Simulation summary

Within r²SCAN+SOC, phase III Na2SO4 is found to have a valence spin splitting of 0.00 meV, a valence spin splitting coefficient α of 0.00 eV Å, a conduction spin splitting of 0.00 meV and a conduction spin splitting coefficient α of 0.00 eV Å. CaSe2 in I4/mcm was studied in r²SCAN+SOC, where its valence spin splitting equals 0.00 meV, its valence spin splitting coefficient α equals 0.00 eV Å, its conduction spin splitting equals 0.00 meV and its conduction spin splitting coefficient α equals 0.00 eV Å. Lu15 O24 Sc1 in C2 was studied in r²SCAN+SOC, where its valence spin splitting equals 0.00 meV and its conduction spin splitting equals 0.00 meV. Within r²SCAN+SOC, C7H2ClF3O2 in P2_1/c is found to have a valence spin splitting of 0.00 meV, a valence spin splitting coefficient α of 0.00 eV Å, a conduction spin splitting of 0.00 meV and a conduction spin splitting coefficient α of 0.00 eV Å. Within r²SCAN+SOC, C7H4IN in P2_1/c is found to have a valence spin splitting of 0.00 meV, a valence spin splitting coefficient α of 0.00 eV Å, a conduction spin splitting of 0.00 meV and a conduction spin splitting coefficient α of 0.00 eV Å. Within r²SCAN+SOC, ScPaTe4 in P2/m is found to have a valence spin splitting of 0.00 meV, a valence spin splitting coefficient α of 0.00 eV Å, a conduction spin splitting of 0.00 meV and a conduction spin splitting coefficient α of 0.00 eV Å. Rb3Y2ScSe6 in C2/m was studied in r²SCAN+SOC, where its valence spin splitting equals 0.00 meV, its valence spin splitting coefficient α equals 0.00 eV Å, its conduction spin splitting equals 0.00 meV and its conduction spin splitting coefficient α equals 0.00 eV Å. Within r²SCAN+SOC, ordered NaBr0.2Cl0.8 in R-3m is found to have a valence spin splitting of 0.00 meV, a valence spin splitting coefficient α of 0.00 eV Å, a conduction spin splitting of 0.00 meV and a conduction spin splitting coefficient α of 0.00 eV Å. Within r²SCAN+SOC, C12H8CuN5S2 in P-1 is found to have a valence spin splitting of 0.00 meV, a valence spin splitting coefficient α of 0.00 eV Å, a conduction spin splitting of 0.00 meV and a conduction spin splitting coefficient α of 0.00 eV Å. Within r²SCAN+SOC, Cs2AgAuBr2Cl4 in I4/mmm is found to have a valence spin splitting of 0.00 meV, a valence spin splitting coefficient α of 0.00 eV Å, a conduction spin splitting of 0.00 meV and a conduction spin splitting coefficient α of 0.00 eV Å. Within r²SCAN+SOC, Pb4Ti3TeO13 in R3m is found to have a valence spin splitting of 0.00 meV, a conduction spin splitting of 0.00 meV and a conduction spin splitting coefficient α of 0.09 eV Å. Within r²SCAN+SOC, C3H7NO2 in Pna2_1 is found to have a valence spin splitting of 0.00 meV and a conduction spin splitting of 0.00 meV. cubic SnO2 in Pa-3 was studied in r²SCAN+SOC, where its valence spin splitting equals 0.00 meV, its valence spin splitting coefficient α equals 0.00 eV Å, its conduction spin splitting equals 0.00 meV and its conduction spin splitting coefficient α equals 0.00 eV Å. Ba1 Bi1 Ca1 La1 O6 in P4_2/nnm was studied in r²SCAN+SOC, where its valence spin splitting equals 0.00 meV, its valence spin splitting coefficient α equals 0.00 eV Å, its conduction spin splitting equals 0.00 meV and its conduction spin splitting coefficient α equals 0.00 eV Å. Ag2 F6 Pd1 Sr1 in P2_1/c was studied in r²SCAN+SOC, where its valence spin splitting equals 0.00 meV, its valence spin splitting coefficient α equals 0.00 eV Å, its conduction spin splitting equals 0.00 meV and its conduction spin splitting coefficient α equals 0.00 eV Å. C14H8N6S2 in P-1 was studied in r²SCAN+SOC, where its valence spin splitting equals 0.00 meV, its valence spin splitting coefficient α equals 0.00 eV Å, its conduction spin splitting equals 0.00 meV and its conduction spin splitting coefficient α equals 0.00 eV Å. Ce1 K2 O8 P2 in P2_1/c was studied in r²SCAN+SOC, where its valence spin splitting equals 0.00 meV, its valence spin splitting coefficient α equals 0.00 eV Å, its conduction spin splitting equals 0.00 meV and its conduction spin splitting coefficient α equals 0.00 eV Å. C18H14N2 in P21 was studied in r²SCAN+SOC, where its valence spin splitting equals 0.00 meV and its conduction spin splitting equals 0.00 meV. C7H16N8O4S2 in C2 was studied in r²SCAN+SOC, where its valence spin splitting equals 0.00 meV and its conduction spin splitting equals 0.00 meV. Ge1 S1 in P4_2/mnm was studied in r²SCAN+SOC, where its valence spin splitting equals 0.00 meV, its valence spin splitting coefficient α equals 0.00 eV Å, its conduction spin splitting equals 0.00 meV and its conduction spin splitting coefficient α equals 0.00 eV Å. Within r²SCAN+SOC, MgGa2TiO6 in R3 is found to have a valence spin splitting of 19 meV and a conduction spin splitting of 0.00 meV. Within r²SCAN+SOC, Br6 Cs2 H2 Hg1 in C2/m is found to have a valence spin splitting of 0.00 meV, a valence spin splitting coefficient α of 0.00 eV Å, a conduction spin splitting of 0.00 meV and a conduction spin splitting coefficient α of 0.00 eV Å. O2 Sr1 in C2/c was studied in r²SCAN+SOC, where its valence spin splitting equals 0.00 meV, its valence spin splitting coefficient α equals 0.00 eV Å, its conduction spin splitting equals 0.00 meV and its conduction spin splitting coefficient α equals 0.00 eV Å. C14H14N4O2 in P-1 was studied in r²SCAN+SOC, where its valence spin splitting equals 0.00 meV, its valence spin splitting coefficient α equals 0.00 eV Å, its conduction spin splitting equals 0.00 meV and its conduction spin splitting coefficient α equals 0.00 eV Å.